Simulation summary

formula & symmetry & case & method & remark & result \\
\hline
alpha-Al$_2$O$_3$ & - & Ta at the Al position, most stable configuration of each charge state & DD-r²SCAN & not checked against measurements & relaxation volume (charge +1, Fermi level at the valence band top) 9.6 Å³; relaxation volume (charge +1, Fermi level at the conduction band bottom) 17.6 Å³ \\
fluorinated β-Ga$_2$O$_3$(010), θ(F) = 11.6 nm⁻² & - & reaction Ga* + F* + CH3OH(g) → Ga(OCH3)* + HF(g) at a top Ga atom (originally bonded to 3 F and 2 O), 1.37 nm² surface cell & RPBE//r²SCAN+rVV10 & not checked against measurements; the surface is metastable, as it has a lower form & reaction energy of the ligand's uptake 0.04 eV \\
In$_3$AlAs$_4$ & P-43m & Ni interstitial, chemically ordered alloy, elemental reservoirs (Δμ$_i$ = 0 for all species) & DFT-HSE06 & a lower state may be missing; a hybrid suits this metal reservoir poorly; not checked against measurements & formation energy with Fermi level in mid gap 0.74 eV; most stable charge with Fermi level in mid gap 1 e; formation energy with Fermi level at valence band top (charge +1) 0.22 eV; formation energy with Fermi level at valence band top (charge 0) 1.19 eV \\
rutile-structured TiO$_2$ with 2 lanthanum substituted for titanium and 1 missing oxygen atom per 16 formula units & - & minimum-energy configuration among those examined, symmetry P1, at zero applied stress & r²SCAN+rVV10 & not checked against measurements; the rutile cell is partly reconstructed; the rutile cell can't hold a distortion that may lower it & share of O in the valence band edge 0.98; share of Ti in the conduction band edge 0.94; share of O in the conduction band edge 0.06 \\